Formula; Space group; Theory; ρλ figure of merit along the worst transport axis [×10⁻¹⁶ Ω m²]
BaAgSn3; I4mm; r²SCAN; 86.2